Computed values

Ni$_2$PtCoSi$_4$ (P2$_1$/m) by revTPSS → theoretical bandgap 0.00 eV
β-quartz silica, under biaxial strain of -1% in the (0001) plane by PBEsol → theoretical bandgap 5.53 eV [experiment: unstrained SiO2 (phase not stated): band gap 9.0 eV (300 K)]
cesium lead iodide (CsPbI$_3$) (Pm-3m), at the lattice parameters of CsPbBr$_3$ by GW (G0W0 from LDA) → theoretical bandgap 1.01 eV
CdIn2SiO6 (I4/m) by HSE06 → theoretical bandgap 1.46 eV
MoNb$_2$ZrN$_4$ (P3m1), at the lattice parameters of ZrW$_2$MoN$_4$ by PBEsol → theoretical bandgap 0.00 eV
cubic barium zirconate, 8 GPa, initial space group Pm-3m by PBEsol → theoretical bandgap 3.20 eV [experiment: BaZrO3 (cubic perovskite, Pm-3m) at ambient pressure: band gap 5.3 eV]
Ge$_3$Si$_5$ (P3m1), under biaxial strain of -2% in the (0001) plane by HSE06 → theoretical bandgap 0.74 eV
GaInNAs (P3m1), uniaxial strain ε = +3.6% along [1-100] by revTPSS → theoretical bandgap 0.00 eV
zirconium nitride (ZrN) (P6$_3$/mmc), under +2.25% shear between [11-20] and [0001] by r2SCAN → theoretical bandgap 0.00 eV [experiment: unstrained ZrN (phase not stated): band gap 0 eV (metallic, no gap)]
ScBN$_2$ (P3m1) by PBEsol → theoretical bandgap 2.00 eV
TlRb$_2$SbCl$_6$ (Fm-3m) by PBE → theoretical bandgap 1.60 eV
KSb2 (C2/m) by LDA (remark: doubtful: the gap is so narrow that the bands may be crossed or inverted) → theoretical bandgap 0.11 eV